Computed values

HSE06+SOC run on tetragonal ScBaSe2F [P4/mmm] finished: undoped thermopower S at 900 K with relaxation time inversely proportional to the DOS = -224 μV K⁻¹